DFT results

CaPd2As2 (P4/mmm) by r2SCAN => n(Pd 4d) per atom summed over filled states 9.3, EF-referenced center of mass of the occupied Pd 4d partial DOS -3.11 eV, n(As 4s) per atom summed over filled states 1.7, EF-referenced center of mass of the occupied As 4s partial DOS -11.67 eV, n(As 4p) per atom summed over filled states 3.8, EF-referenced center of mass of the occupied As 4p partial DOS -4.06 eV
Tl2CoF4 (C2/m) by r²SCAN+U => n(Tl 6s) per atom summed over filled states 1.8, occupied Tl 6s band centre relative to the VBM -2.99 eV, n(Tl 6p) per atom summed over filled states 0.5, occupied Tl 6p band centre relative to the VBM -3.86 eV, n(Co 3d) per atom summed over filled states 7.1, occupied Co 3d band centre relative to the VBM -2.17 eV
CH3N5OZn (Pbcm) by r²SCAN+rVV10 => n(Zn 3d) per atom summed over filled states 9.9, occupied Zn 3d band centre relative to the VBM -4.87 eV, n(C 2p) per atom summed over filled states 2.0, occupied C 2p band centre relative to the VBM -6.90 eV, n(O 2p) per atom summed over filled states 5.3, occupied O 2p band centre relative to the VBM -3.51 eV
LaAg6Ga2 (P4/mmm) by r2SCAN => n(Ga 4s) per atom summed over filled states 1.2, EF-referenced center of mass of the occupied Ga 4s partial DOS -6.77 eV, n(Ga 4p) per atom summed over filled states 2.5, EF-referenced center of mass of the occupied Ga 4p partial DOS -2.48 eV